DFT results

Cu (No. 225) (in uniaxial strain normal to (100), lateral lattice held) was studied in r2SCAN (remark: past the first instability in r2SCAN), where its ΔV/V$_{0}$ at 15% tensile strain equals 15.0 %.
Within r2SCAN, InAs (No. 216) (in biaxial tension in (111), equal strains in the plane, free along its normal) is found to have a volumetric strain under a biaxial strain of 0.8% of 1.1 %, a volumetric strain under a biaxial strain of 2% of 2.8 %, a volumetric strain under a biaxial strain of 4% of 5.8 %, a volumetric strain under a biaxial strain of 6% of 8.8 %, a volumetric strain under a biaxial strain of 8% of 11.9 % and a volumetric strain under a biaxial strain of 10% of 15.0 %.
Within r2SCAN, an ordered alloy with lead at a site fraction x = 1/16 on the ruthenium sublattice of Ru (No. 194) (neutral Ru15Pb cell of symmetry P-6m2, in tension along [0001], other stresses relaxed) (remark: run without spin, though a magnetic state lies lower at the highest stress) is found to have a ΔV/V$_{0}$ at 12.5% tensile strain of 7.1 %, a ΔV/V$_{0}$ at 15% tensile strain of 8.5 % and a ΔV/V$_{0}$ at 17.5% tensile strain of 9.9 %.
GeTe (R3m) (polar rhombohedral structure, in shear on (0001) along [-12-10], other stresses relaxed) was studied in r2SCAN (remark: past the peak, where the crystal may have given way), where its relative volume change at 6.1% shear strain equals 0.4 %.
Within r2SCAN, CoAl (No. 221) (under a constant hydrostatic pressure of 8 GPa, in tension along [111], other stresses relaxed, stress and strain counted from the hydrostatic state) (remark: run without spin, though a magnetic state lies lower at the highest stress) is found to have a ΔV/V$_{0}$ at 30% tensile strain of 15.6 % and a ΔV/V$_{0}$ at 32.5% tensile strain of 16.6 %.